Computed values

Q: What does PBE0 give for triclinic BeInAlTeSe3 in #1 (at a pressure of 6 GPa)?
A: The calculated band gap is 3.00 eV.

Q: What does PBEsol give for monoclinic GaAl2B2N5 in #8 (remark: without LO-TO splitting)?
A: The highest zone-center phonon frequency is 992 cm-1.